Calculated properties

Compound; Space group; System; Functional; Remark; Result
ordered GaP0.5As0.5; P-4m2; Ga_{As}[0], supercell size: 32 atoms, reference: pure elements; r2SCAN; doubtful; formation energy 2.18 eV
Sn2BiSbSe2S3; Cm; -; HSE06; doubtful: it includes the strain energy of another functional's geometry; excess enthalpy over a mechanical mixture of Cm Sn2BiSbSe5 and Cm Sn2BiSbS5 -3.684 meV atom⁻¹
Mg4IrCu2; -; slab model of the (0001) surface, approximately 14 Å thick, indexed in the ordered unit cell, with Al on the outermost Mg sites; PBEsol; -; vacuum work function 4.43 eV
Au14AgAl; P4/mmm; neutral Au vacancy (site 4 of 5), 32-atom cell; HSE06; -; N(E) within ~0.4 eV of EF 0.238 states/eV per atom
Y3NbRu4; P4/mmm; Ir_{Ru} (8-fold site), 1 out of 16; GAM; -; N(E) within ~0.4 eV of EF 0.559 states/eV per atom
ScNbB3; Cmcm; v_{Nb}[0], supercell size: 50 atoms, reference: pure elements; SevenNet-0 (machine-learned potential); -; formation energy 3.45 eV
B2 VRu; Pm-3m; Re substituting for V, 1 in 16; HSE06; -; N(E) within ~0.4 eV of EF 0.608 states/eV per atom
Sc2PdCu2(110) surface; I4/mmm; 11.6 Å thick film; r2SCAN; -; N(E) within ~0.2 eV of EF 0.574 states/eV per atom
CuPtSb(110) surface; F-43m; 10.7 Å thick film; HSE06; -; N(E) within ~0.2 eV of EF 0.396 states/eV per atom
YInGa2Al2N6; C2; -; HSE06@PBE; -; calculated band-gap energy 2.65 eV
YScSe2; P4/mmm; P_{Se} (next to 2 Sc and 4 Y), 1 out of 16; MACE-MPA-0 (machine-learned potential); -; energy of substitution -0.43 eV
CaNbO4(110) surface; P-1; 7.5 Å thick film; r2SCAN; -; surface energy 0.63 J/m^2
Ge3C4; Cm; Ga_{Ge} (site 4 of 6), 1 out of 18; r2SCAN; -; "unit cell dimension b 2.703 Å; cell parameter along the c axis 10.72 Å; ΔV/V (per-atom volumes) -0.001 %"
Zn2SiO4-II; -; Cu_{Si}, 1 out of 4; vdW-DF-cx; -; "total magnetization of the cell 3 μB; largest local spin magnetic moment μ_spin 0.928 μB"
V3Cr(110) surface; P4/mmm; 4.1 Å thick film; SG4; -; vacuum work function 4.61 eV
HfTaSi; P4/nmm; -; PBEsol; -; N(E) within ~0.2 eV of EF 0.410 states/eV per atom